formula, symmetry, theory, remark, mixing energy relative to AlAs and AlSb in the F-43m structure [meV/atom]
Al2SbAs, P-4m2, DFT-HSE06, doubtful: it includes the strain energy of another functional's geometry, 36.74